Simulation summary

formula, system, method, remark, dissociation energy at 0 K [eV]
gas-phase dissociation c-C2H4O⁺ → C2H3O⁺ (SMILES [CH]1CO1) + H, parent molecule: ethylene oxide, ωB97M-V//ωB97X-D3(BJ), not checked against measurements, 1.49
gas-phase dissociation PH(NHMe)2⁺ → PH(NHMe) + NHMe⁺ (rearranged), -, ωB97M-V//ωB97X-D3(BJ), not checked against measurements, 1.41
gas-phase dissociation Si(NMe2)2(OEt)⁺ → Si(NMe2)2 + OEt⁺ (rearranged), -, ωB97M-V//ωB97X-D3(BJ), not checked against measurements, 3.90
the gas-phase dissociation ScCl3(SMe2)⁺ → ScCl2(SMe2)⁺ + Cl, -, ωB97M-V//ωB97X-D3(BJ), not checked against measurements, 1.80
the gas-phase dissociation AlCl2(dmae)⁺ → AlCl2⁺ + dmae, dmae: 2-dimethylaminoethoxo, ωB97M-V//ωB97X-D3(BJ), not checked against measurements, 4.62
gas-phase dissociation SnCl3(NiPr2)⁺ → SnCl2(NiPr2)⁺ (as loosely held pieces) + Cl, -, ωB97M-V//ωB97X-D3(BJ), not checked against measurements; the ion is at best metastable, 1.01
gas-phase dissociation ZrCl3(OSiMe3)⁺ → ZrCl2(OSiMe3) + Cl⁺, -, ωB97M-V//ωB97X-D3(BJ), not checked against measurements, 8.39
the gas-phase dissociation SnCl⁺ → Sn + Cl⁺, -, ωB97M-V//ωB97X-D3(BJ), not checked against measurements; an atom's spin-orbit lowering may be too small, 9.71